DFT results

Co5CuGa6 (No. 10)
functional: DFT-r2SCAN
states at the Fermi level per eV per atom of its element (Co 3d): 0.49
states at the Fermi level per eV per atom of its element (Cu 3d): 0.11
states at the Fermi level per eV per atom of its element (Ga 4s): 0.019
states at the Fermi level per eV per atom of its element (Ga 4p): 0.13